At the r2SCAN level, RhPd3Zn4 in Pmmm shows a calculated band gap of 0.00 eV. At the r2SCAN level, the titanium rhodium silicide Ti$_2$RhSi$_2$ in C2/m, no. 12 shows a plasma frequency of 2.67 eV, a rms Fermi velocity of 2.49 ×10⁵ m/s, a resistivity times mean free path of 19.3 ×10⁻¹⁶ Ω m², a lowest plasma frequency of 2.33 eV, a highest plasma frequency of 3.19 eV and a resistivity times mean free path along best axis of 14.3 ×10⁻¹⁶ Ω m². At the r2SCAN level, BiRuSe in P21/c shows a volume of 21.2 Å³/atom. According to r2SCAN, the chromium protactinium oxide CrPa$_4$O$_{10}$ in P$\bar{1}$, no. 2 has a magnetisation of 0.12 T and a spin polarisation at Fermi level of -98 %. According to r2SCAN, Cs$_4$Au$_3$Tl intermetallic in Pmm2, no. 25 has a states at the Fermi level of 0.38 per eV per atom. According to r²SCAN + SOC, RbInSe$_2$O$_8$ in R$\bar{3}$, no. 148 has a valence spin splitting of 0.00 meV, a valence spin splitting coefficient α of 0.00 eV Å, a conduction spin splitting of 0.00 meV and a conduction spin splitting coefficient α of 0.00 eV Å. At the r2SCAN level, the magnesium silicide MgSi$_2$ in R$\bar{3}$m, no. 166 shows a shear modulus of 41.2 GPa, a Young's modulus of 103 GPa, a Poisson ratio of 0.26, a density of 2.33 g/cm³, a hydrostatic bulk modulus of 69.4 GPa and a universal anisotropy index of 0.61. At the r2SCAN level, Ag6Au in R-3m (remark: elastically unstable) shows a density of 11.5 g/cm³.